Calculated properties

crystal & space group & system & functional & result \\
\hline
Al$_{6}$HfY & P$\bar{6}$m2, No. 187 & - & HISS+SOC & N(E) within ~0.2 eV of E$_{F}$ 0.206 states/eV per atom \\
TaNiGe & P-62m & - & PBEsol & N(E) within ~0.2 eV of E$_{F}$ 0.754 states/eV per atom; polycrystalline shear modulus in the Voigt-Reuss-Hill approximation 99.11 GPa; polycrystalline Young's modulus (Hill) 257.7 GPa; elastic modulus C$_{11}$ 326.7 GPa; elastic modulus C$_{12}$ 143.5 GPa; elastic modulus C$_{13}$ 171.8 GPa \\
InV$_{3}$ & Pm$\bar{3}$n, No. 223 & at 6 GPa & r2SCAN+SOC & N(E) within ~0.2 eV of E$_{F}$ 1.751 states/eV per atom \\
Pd3Sn & I4/mmm & on the lattice of Ni3Sn & r2SCAN & N(E) within ~0.2 eV of E$_{F}$ 0.241 states/eV per atom; average v$_{F}$ 10.55 10⁵ m/s; direction-averaged Drude plasma frequency 7.668 eV; in-plane Drude plasma frequency 6.697 eV; c-axis Drude plasma frequency 9.311 eV; orientation-averaged ρλ product 9.179 10⁻¹⁶ Ω m² \\
InAgPdNi & Pmmm, No. 47 & - & HSE06 & N(E) within ~0.2 eV of E$_{F}$ 0.199 states/eV per atom \\
AgZnTa & P4/nmm, No. 129 & - & r2SCAN-L & N(E) within ~0.2 eV of E$_{F}$ 0.572 states/eV per atom \\
NbWTa$_{2}$P$_{4}$ & P$\bar{6}$m2, No. 187 & - & rSCAN & N(E) within ~0.2 eV of E$_{F}$ 0.305 states/eV per atom \\
ordered Zr$_{0.25}$Ti$_{0.75}$C & Pmmm, No. 47 & - & optB88-vdW & N(E) within ~0.2 eV of E$_{F}$ 0.152 states/eV per atom \\
InNi$_{2}$ & Fd$\bar{3}$m, No. 227 & - & HSE06 & N(E) within ~0.2 eV of E$_{F}$ 0.751 states/eV per atom \\
CuSrAsF & P4/nmm, No. 129 & - & PBEsol & N(E) within ~0.2 eV of E$_{F}$ 0.364 states/eV per atom \\
Pd$_{2}$LaCaAs$_{2}$ & P$\bar{3}$m1, No. 164 & - & r2SCAN+rVV10 & N(E) within ~0.2 eV of E$_{F}$ 0.258 states/eV per atom \\
NbO-type WN & - & - & LDA & N(E) within ~0.2 eV of E$_{F}$ 0.285 states/eV per atom \\